Compound & System & Method & Remark & Result \\
\hline
hydroxylated anatase TiO2(001), with 4.7 terminal OH per nm² & Ti atom (in C6H15O3Ti; bonded to 3 O, and to 2 O of the surface) of the adsorbed product of the step O-H* + Ti(OEt)4 → O-Ti(OEt)3* + EtOH, coverage 0.78 per nm² & PBEsol ΔSCF on r2SCAN+rVV10 geometries & not checked against measurements; the real surface's full reconstruction is left out; the product may have lower forms; less sure for a transition metal in a compound & core-level Ti 2p3/2 binding-energy shift (relative to Ti bonded to 4 O in gaseous Ti(OEt)4) 0.41 eV \\
pristine TiN(100) & surface Ti atom (bonded to 5 N, and to Cl of the adsorbate; level with the adsorbate-free surface's top heavy atom; one of 4 alike) beside the adsorbed product of the step TaCl5 → TaCl4* + Cl*, adsorption density 0.86 nm⁻² & RPBE ΔSCF on r2SCAN+rVV10 geometries & its lab check passed, but had no case like this; the product may have lower forms & ΔBE(Ti 2p3/2) vs. the substrate peak 0.06 eV \\
bare C54-TiSi2(001) & surface Ti atom (bonded to 8 Si, and to O of the adsorbate; 0.1 Å above the adsorbate-free surface's top heavy atom; one of 2 alike) beside intact adsorbed Ti(OiPr)4, coverage 0.64 per nm² & PBEsol ΔSCF on r2SCAN+rVV10 geometries & its lab check passed, but had no case like this; the thin slab distorts; the surface is metastable, as it has a lower form & ΔBE(Ti 2p3/2) vs. the substrate peak 0.83 eV \\